First-principles data

We ran r²SCAN ΔSCF on r²SCAN+rVV10 geometries on a surface Ti atom (bonded to 5 N, and to Cl of the adsorbate; level with the adsorbate-free surface's top heavy atom; one of 2 alike) beside intact adsorbed MoO2Cl2 on clean (100) surface of TiN (coverage 0.86 per nm²) (remark: its lab check passed, but had no case like this) and found that its Ti 2p3/2 relative binding energy (substrate line set to zero) is 0.33 eV, its Ti 2p3/2 initial-state shift vs. the substrate line is 0.41 eV and its final-state term of ΔEB(Ti 2p3/2) relative to the substrate peak is -0.08 eV.